Calculated properties

Within r2SCAN+rVV10, Y4Te3Se4 (C2/m) is found to have a second-order elastic constant C46 of 10.3 GPa.

Within r²SCAN, In6Ag6La (Immm) is found to have a second-order elastic constant C44 of 30.6 GPa, a second-order elastic constant C55 of 41.0 GPa and a second-order elastic constant C66 of 36.8 GPa.